formula; symmetry; theory; magnetic moment [μB/atom]
B₇AsP₆; P3m1; r2SCAN meta-GGA; 0.00
Ag₂PtF; R3m; r2SCAN meta-GGA; 0.00